Calculated properties

Calculations on CoCu2Ti (P4mm) with EAM (force field) (remark: doubtful: it relaxed to a cell whose proportions differ from the given one's by over 8%) yield a lowest optical phonon at the zone centre (negative if imaginary) of 172.5 cm⁻¹.

With DFT-LDA, we obtain for iron arsenic sulfide (No. 14) (ε_biax = -2% in the (100) plane) a mean in-plane stress, positive in tension of -10.16 GPa.

Calculations on MgZnO2 (Pmma) (+2% biaxial strain in the (100) plane, other dimensions held) with PBE+D3(BJ) (remark: without LO-TO splitting) yield a highest zone-center phonon of 507 cm-1.

With PBE+U, we obtain for V2S3O10 (No. 15) a volume of 12.6 Å³/atom.

With HSE06@PBE, we obtain for SbBN2 (No. 164) (uniaxial strain ∥ [0001]: +4.5%) a computed band gap of 2.36 eV.

Calculations on MoHfP2 (No. 44) (uniaxial strain ∥ [001]: -2.4%) with DFT (PBE) (remark: doubtful) yield a density of states within about 0.2 eV of the Fermi level of 0.180 states/eV per atom.

Calculations on Al4RuCuNbTi (No. 115) (uniaxial strain ∥ [100]: +1.5%) with PET-OMAD-S (machine-learned potential) yield a volume of 14.8 Å³/atom.

Calculations on NaLaTa2O6 (P4/mmm) with SevenNet-l3i5 (machine-learned potential) yield a lowest optical phonon at the zone centre (negative if imaginary) of 28.00 cm⁻¹.

Calculations on PtMn (P4/mmm) with DFT (PBEsol) yield a formation energy of -0.39 eV/atom.

With LDA (VWN), we obtain for PdW (No. 123) a density of states within about 0.4 eV of the Fermi level of 0.825 states/eV per atom.

With MACE-MPA-0 (machine-learned potential), we obtain for NiPdCo (No. 156) (ε_biax = -3% in the (11-20) plane) a volume of 12.3 Å³/atom.

With r2SCAN meta-GGA, we obtain for HfTiV2O8 (Cmm2) (-1% biaxial strain in the (010) plane) a magnetic moment of 0.17 μB/atom.

With PBE+U, we obtain for NiFeO2F2 (No. 7) a magnetic moment of 0.00 μB/atom.

Calculations on Zn2ScSe3F (No. 187) with DFT (PBEsol) yield a formation energy of -1.32 eV/atom.

With GW (G0W0 from PBEsol), we obtain for TiSi2GeO8 (No. 2) (at 16 GPa) a computed band gap of 4.08 eV.

Calculations on L10 AuAg (P4/mmm) with DFT (PBE) yield a lattice constant a of 2.910 Å, a lattice constant c of 4.210 Å, a density of 14.20 g/cm³, a mean distance to the nearest neighbour of 2.910 Å, a shortest distance from Au to its first shell of neighbours of 2.910 Å and a longest distance from Au to its first shell of neighbours of 2.944 Å.

Calculations on D03 AlCu3 with r2SCAN meta-GGA yield a density of states within about 0.2 eV of the Fermi level of 0.259 states/eV per atom and a mean Fermi velocity of 12.24 10⁵ m/s.

With DFT (PBE), we obtain for NbWMgKO6 (No. 216) a volume of 12.6 Å³/atom.

With MACE-MPA-0+D3(BJ) (machine-learned potential), we obtain for FeSi-type cobalt monosilicide a volume of 10.4 Å³/atom.

With DFT (PBEsol), we obtain for kesterite CZTSe (ε_biax = -0.75% in the (001) plane) an energy relative to the unstrained cell of 0.567 meV/atom and a mean in-plane stress, positive in tension of -0.541 GPa.

Calculations on ScAgSe2 (No. 166) with DFT (PBE) yield a volume of 22.3 Å³/atom.

With HSE06@PBE, we obtain for a freestanding sheet of Sb2SeTe2 (+2.25% in-plane biaxial strain) a computed band gap of 1.06 eV.

With DFT (PBEsol), we obtain for yttrium orthoaluminate (No. 140) a lowest optical phonon at the zone centre (negative if imaginary) of -171.0 cm⁻¹.

Calculations on Al2GaInP4 (No. 160) (uniaxial strain ∥ [0001]: +0.75%) with DFT (PBEsol) yield an electron effective mass of 0.35 m_e.